Simulation summary

Formula  Case  Functional  Remark  C 1s core-level binding energy relative to EF (calibrated against one experimental peak) [eV]
clean Ru(0001) surface  C atom (bonded to H, N and C, and to Ru of the surface; one of 2 alike) of intact adsorbed pyridine, at a coverage of 0.99/nm²  RPBE ΔSCF on r²SCAN+rVV10 geometries  its lab check passed, but had no case like this  285.06